According to PBEsol, Ag2 Mg1 Se4 Si1 in No. 82 has an effective mass of electrons of 0.13 m0. According to LDA, Au1 In1 Se1 Te1 in No. 1 (remark: doubtful) has an effective mass of electrons of 0.44 m0. According to r2SCAN, MgZnSiO4 in Imma has an effective mass of electrons of 0.35 m0. At the HSE06 level, RbVOBr2Cl2 in C2 (remark: doubtful: it relaxed to a cell whose proportions differ from the given one's by over 8%) shows an effective mass of electrons of 3.17 m0. At the r2SCAN level, KLa2TaS4O2 in P-1 shows an effective mass of electrons of 0.77 m0. According to BLYP, CdZn3Si2O8 in R-3m has an effective mass of electrons of 0.31 m0. At the r2SCAN level, Cu1 Li1 S2 Se2 Sn1 Zn1 in No. 1 shows an effective mass of electrons of 0.18 m0. According to HSE12, Cl2 F1 H1 Sr2 in No. 115 has an effective mass of electrons of 0.50 m0. According to PBEsol, Bi1 O2 S4 Y3 in No. 8 has an effective mass of electrons of 0.52 m0. According to r²SCAN+D3(BJ), ordered Ba₀.₅Sr₀.₅SeO₄ in No. 148 has an effective mass of electrons of 0.55 m0. At the LDA level, Ir3 Na3 S5 Se1 in No. 8 (remark: doubtful) shows an effective mass of electrons of 0.32 m0. According to PBEsol, B1 Ba3 O3 Sb1 in No. 194 has an effective mass of electrons of 0.85 m0. At the PBEsol level, In4 P4 S1 Zn1 in No. 160 shows an effective mass of electrons of 0.06 m0. According to r2SCAN, Ba1 Bi1 Li1 in No. 129 (remark: doubtful) has an effective mass of electrons of 0.57 m0. At the HSE06 level, Hf1 K2 O6 W1 in No. 225 (remark: doubtful) shows an effective mass of electrons of 0.48 m0. According to r2SCAN, ScGa3Al4N8 in P3m1 has an effective mass of electrons of 1.04 m0. According to r2SCAN, Li1 O4 Sb1 Zn1 in No. 82 has an effective mass of electrons of 0.42 m0. According to rVV10, S2 Se4 Zr3 in No. 156 has an effective mass of electrons of 0.54 m0. At the r2SCAN level, ordered KAuSe₀.₅Te₀.₂₅S₀.₂₅ in No. 44 shows an effective mass of electrons of 0.45 m0. According to r²SCAN+rVV10, Ce1 I1 N1 in No. 129 (remark: doubtful) has an effective mass of electrons of 6.53 m0. According to HSE06, Ag2 Hg1 S3 Se1 Sn1 in No. 8 has an effective mass of electrons of 0.12 m0. According to sX-LDA, ordered LiZn₀.₅Cd₀.₅InSe₃ in No. 1 has an effective mass of electrons of 0.17 m0. At the r²SCAN+D3(BJ)-ATM level, CsKLi2Sn2S4 in Cm shows an effective mass of electrons of 0.37 m0. At the r2SCAN level, C1 N1 Na1 O1 in No. 160 (at 7.5 GPa) shows an effective mass of electrons of 0.60 m0.